When FeCo$_{3}$Ni$_{3}$(10$\bar{1}$0) surface (P6$_{3}$/m, no. 176) (11.3 Å film) is calculated with EAM (force field), the surface energy is 2.16 J/m². When Ba$_{3}$IrC$_{3}$N$_{3}$(0001) surface (P6$_{3}$/m, no. 176) (8.6 Å film) is calculated with PET-MAD-S 1.6 (machine-learned potential), the surface energy is 0.48 J/m². When Ag$_{2}$InGaSe$_{2}$Te$_{2}$(100) surface (C2, no. 5) (6.2 Å film) is calculated with GGA-PBEsol (remark: doubtful: the cells may differ in a second way, such as a distortion that only some of them made, so their differences needn't come from the stated change), the surface energy is 0.51 J/m². When the (0001) surface of Ta5W2 (R-3m) (13.0 Å film) is calculated with HISS (remark: doubtful: it includes the strain energy of another functional's geometry), the surface energy is 3.82 J/m². When YOs$_{2}$Si$_{2}$(100) surface (I4/mmm, no. 139) (8.2 Å film) is calculated with HSE (remark: doubtful: it includes the strain energy of another functional's geometry), the surface energy is 2.71 J/m². When PtAu(10$\bar{1}$0) surface (P6$_{3}$/mmc, no. 194) (12.1 Å film) is calculated with PET-OMAD-S (machine-learned potential), the surface energy is 1.16 J/m². We ran r2SCAN+D3(BJ) on RbAg$_{2}$Cl$_{3}$(100) surface (Immm, no. 71) (8.5 Å film) and found that its surface energy is 0.36 J/m². We ran HSE on YFeF$_{6}$(001) surface (Fm$\bar{3}$m, no. 225) (12.3 Å film) and found that its surface energy is 0.62 J/m². When Mo$_{2}$PtC(10$\bar{1}$0) surface (P$\bar{3}$m1, no. 164) (10.0 Å film) is calculated with HSE12s (remark: doubtful: it includes the strain energy of another functional's geometry), the surface energy is 2.22 J/m². When Sc$_{2}$MoGa$_{5}$(100) surface (I4mm, no. 107) (6.1 Å film) is calculated with GGA-PBEsol, the surface energy is 1.46 J/m². We ran HSE on ScZrRuCo(110) surface (F$\bar{4}$3m, no. 216) (6.7 Å film) (remark: doubtful: it includes the strain energy of another functional's geometry) and found that its surface energy is 2.30 J/m². When MnP-type PtSi(110) surface (9.1 Å film) is calculated with GGA-PBEsol, the surface energy is 1.68 J/m². We ran GGA-PBEsol on Ag$_{3}$Te$_{2}$(101) surface (P$\bar{4}$2$_{1}$m, no. 113) (8.3 Å film) and found that its surface energy is 0.30 J/m². We ran HSE on RbAlS$_{2}$(110) surface (Ama2, no. 40) (10.5 Å film) and found that its surface energy is 0.53 J/m². We ran SCAN on BeZnS$_{2}$(110) surface (Pmn2$_{1}$, no. 31) (9.7 Å film) (remark: doubtful: it includes the strain energy of another functional's geometry) and found that its surface energy is 1.18 J/m². We ran r²SCAN on Ca$_{2}$MgNi$_{2}$(100) surface (Immm, no. 71) (12.4 Å film) and found that its surface energy is 0.96 J/m².